Calculated properties

Calculations on the tetragonal HfGeSe (100) surface (space group No. 129) (11.1 Å film) with r2SCAN yield an E_surf of 1.27 J m⁻².
With BEEF-vdW, we obtain for tetragonal YC2 (space group I4/mmm) a density of states within about 0.4 eV of the Fermi energy of 0.270 states/eV per atom.
With HSE06, we obtain for the MgZn2-type YbCd2 (10-10) surface (15.4 Å film) a calculated VBM–CBM gap of 0.00 eV.
With rMS-RPBEl, we obtain for InGaAl2O6 (space group C2/c) a calculated VBM–CBM gap of 2.28 eV.
With HISS, we obtain for a neutral missing selenium atom in a sheet of Zr2TiSe6 (36-atom cell) a calculated largest energy gap near the Fermi level of 1.487 eV and a calculated highest occupied to lowest unoccupied eigenvalue gap of 0.000 eV.
With r²SCAN+rVV10, we obtain for a neutral missing indium atom in trigonal InGa3Se2S2 (space group No. 164) (48-atom cell) a calculated highest occupied to lowest unoccupied eigenvalue gap of 0.000 eV.
Calculations on Be substituting for Pd (site 2 of 2) in TiAl3-type Pd3In (space group I4/mmm) (1 in 24) with r²SCAN+SOC yield a density of states within about 0.4 eV of the Fermi energy of 0.385 states/eV per atom.
With PBEsol+D3(BJ), we obtain for a neutral antimony-on-arsenic antisite defect in monoclinic Ga4P2AsSb (space group No. 6) (32-atom cell, from the pure elements) an E_f of 0.55 eV.
With PBEsol+DMFT, we obtain for the rhombohedral La2CoRhO6 (11-20) surface (space group No. 148) (11.2 Å film) a largest screened d-shell local moment in the paramagnetic phase of 3.676 Bohr magnetons and a maximum instantaneous local moment of a d shell of 3.725 Bohr magnetons.
With r²SCAN+SOC, we obtain for Na substituting for Al (11-fold site) in Cu2Al3 (space group P-3m1) (1 in 27) (remark: doubtful: it includes the strain energy of another functional's geometry) a ΔE_sub of 0.87 eV.
Calculations on the orthorhombic PtPd8Sn2 (001) surface (space group No. 71) (5.9 Å film) with r2SCAN (remark: doubtful) yield a density of states within about 0.2 eV of the Fermi energy of 0.718 states/eV per atom.
With PET-MAD-S 1.6 (machine-learned potential), we obtain for tetragonal Ga2Se2Te (space group No. 109) an elastic modulus C44 of 19.74 GPa, a ν_VRH of 0.207, a longitudinal acoustic velocity (polycrystalline average) of 3.224 km/s, a transverse acoustic velocity vT in polycrystalline form of 1.960 km/s and a ΘD (elastic) of 209.9 K.
With EV93, we obtain for triclinic Ge3SiC2 (space group No. 1) a calculated VBM–CBM gap of 0.00 eV.
With r2SCAN, we obtain for iron replacing manganese in a sheet of MnS2 (25% Fe) a net spin magnetization integrated over the cell of 10.92 Bohr magnetons and a largest atomic spin magnetic moment of 3.047 Bohr magnetons.
Calculations on a neutral phosphorus-on-silver antisite defect in monoclinic K4AgAuP2 (space group No. 12) (32-atom cell, from the pure elements) with r²SCAN+D3(BJ) (remark: doubtful: it includes the strain energy of another functional's geometry) yield an E_f of 0.73 eV.
Calculations on a neutral germanium-on-selenium antisite defect (site 3 of 5) in monoclinic SnGe5SSe5 (space group No. 6) (24-atom cell) with r2SCAN yield a mean outward NN displacement Δr around the defect of -0.110 angstrom and a largest displacement magnitude among host-lattice atoms of 0.176 angstrom.
With HISS, we obtain for CoIn8 (space group P-62m) a calculated VBM–CBM gap of 0.00 eV.
Calculations on Sb substituting for Si in CsCl-type RuSi (space group Pm-3m) (1 in 16) with HSE06 (remark: doubtful) yield a ΔE_sub of 2.93 eV.
With SOGGA, we obtain for a slab cut parallel to the (001) plane of ZrMnGe (about 14 Å thick (on the ordered crystal's own axes)) a total magnetic moment per atom of 0.41 μB/atom.
With DD-RSH-CAM, we obtain for a neutral Li interstitial in RbGeSbBr6 (space group P312) (27-atom cell) (remark: doubtful: the cell's symmetry or starting geometry may have kept it from a lower structure) a calculated largest energy gap near the Fermi level of 2.176 eV, a calculated highest occupied to lowest unoccupied eigenvalue gap of 2.176 eV and a largest atomic spin magnetic moment of 0.557 Bohr magnetons.
With HSE06, we obtain for the monoclinic Rb2CdZn2S4 (010) surface (space group No. 12) (7.7 Å film) an E_surf of 0.46 J m⁻².
Calculations on a neutral Te interstitial in CdHgZn2Te4 (space group Amm2) (32-atom cell, from the pure elements) with HSE06 (remark: doubtful: it includes the strain energy of another functional's geometry) yield an E_f of 2.21 eV.
Calculations on the cubic BaF2 (110) surface (space group No. 225) (8.7 Å film) with HSE06 yield a calculated direct gap Eg,dir of 7.319 eV. When bulk BaF2 (fluorite, Fm-3m) is measured, the smallest direct gap is 11.0 eV (single crystal, Γ15-Γ1 interband transition, above exciton peak, reflection spectra).
Calculations on a neutral magnesium-on-aluminum antisite defect in tetragonal MgLa2Al (space group No. 123) (32-atom cell, from the pure elements) with r²SCAN+SOC (remark: doubtful: it includes the strain energy of another functional's geometry) yield an E_f of 0.47 eV.